Q: What does HSE06 give for CaYS2 (P63/mmc) (remark: doubtful: it includes the strain energy of another functional's geometry)?
A: The ΔHf is -2.19 eV atom⁻¹.

Task: estimate the PBEsol result for V₂CuGa (P2₁/m).
Answer: elastic Debye temperature θD 408.8 K

Task: estimate the rVV10 result for the point defect Se(S) (site 3 of 7) in TaW₃S₇Te (P3m1) (1 of 28 replaced).
Answer: electronic DOS in a window of about ±0.4 eV centered on the Fermi energy 0.233 states/eV per atom

Task: estimate the r²SCAN result for the point defect Bi(Se) in CsGaSe₂ (C2/c) (1 of 16 replaced).
Answer: total magnetic moment per cell 1 μB and largest single-site spin moment (m_max) 0.346 μB

Task: estimate the HSE06 result for Cs₂V₅O₁₃ (I4mm).
Answer: calculated energy gap between occupied and unoccupied states 2.209 eV and largest single-site spin moment (m_max) 0.706 μB

Task: estimate the HSE06 result for the point defect Y(Ca) in davemaoite (monocalcium silicate) (Pm-3m) (12.5% Y doping) (remark: doubtful).
Answer: total magnetic moment per cell 0.250 μB and largest single-site spin moment (m_max) 0.025 μB

Q: What does r2SCAN+D3(BJ)-ATM give for Cd substituting for Cu in RbCuO (I4/mmm) (1 in 12)?
A: The substitution energy is 1.17 eV.

Task: estimate the r²SCAN result for a (001) film of Mg2Pd4Sn3 (about 9 Å thick ({0001} on the underlying hexagonal axes), with Si for the outermost Sn) (remark: doubtful).
Answer: work function φ 4.98 eV

Task: estimate the r2SCAN+SOC result for the point defect Bi(Sb) in Ca₂Pd₆Sb₃ (P31m) (1 of 9 replaced).
Answer: electronic DOS in a window of about ±0.4 eV centered on the Fermi energy 0.360 states/eV per atom

Q: What does r2SCAN+D3(BJ)-ATM give for O substituting for Se in 2H-NbSe2 (P63/mmc) (1 in 16) (remark: doubtful: the cells may differ in a second way, such as a distortion that only some of them made, so their differences needn't come from the stated change)?
A: The electronic DOS in a window of about ±0.4 eV centered on the Fermi energy is 0.642 states/eV per atom.

Q: What does PBEsol give for a (11-20) slab of chromium(III) nitride (CrN) (P6₃/mmc) (4.0-Å-thick slab)?
A: The average nearest-neighbour interatomic distance is 1.885 Å, the geometric slab thickness excluding atomic radii is 2.605 Å and the minimum interatomic distance is 1.853 Å.

Task: estimate the PBEsol result for Hf₅NbFe₄ (101) (P4/mmm) (9.2-Å-thick slab) (remark: doubtful: the cells may be in different spin or electronic states, so their differences needn't come from the stated change).
Answer: minimum interatomic distance 2.494 Å

Task: estimate the HSE06 result for hcp calcium metal (0001) (16.0-Å-thick slab).
Answer: calculated band-gap energy 0.00 eV
Experimentally, bulk Ca (phase not stated) has a band gap of 0 eV (metallic, no gap).

Task: estimate the HSE06 result for the neutral point defect V(Cd) (5-fold site) in CdZnGeO₄ (Cm) (28-atom supercell, referenced to the pure elements) (remark: doubtful: it includes the strain energy of another functional's geometry).
Answer: defect formation energy 5.26 eV

Task: estimate the rev-vdW-DF2 result for Zn substituting for Pt in PtTe2 (P-3m1) (1 in 9).
Answer: electronic DOS in a window of about ±0.4 eV centered on the Fermi energy 0.399 states/eV per atom

Q: What does r2SCAN+rVV10 give for Sr₂CrN₃ (001) (P-1) (6.0-Å-thick slab)?
A: The surface energy σ is 1.11 J m-2.